{"compound": "α-cristobalite SiO2(101) with 4.9 single silanols per nm²", "system": "band of the antisymmetric C-H stretch of CH3 bonded to N (the higher in wavenumber of 2 such; 5 modes per cell) at the reacting site after the step Hf-O-H* + Hf(NMe2)4 → Hf-O-Hf(NMe2)3* + HNMe2 (earlier: HfCl4 binds at O-H and loses Cl as HCl, then H2O replaces the grafted group's Cl with OH, releasing HCl (three times)), 1.6 nm² cell", "method": "rev-vdW-DF2", "remark": "the product may have lower forms", "mean bond distance of the stretching bonds [Å]": 1.103}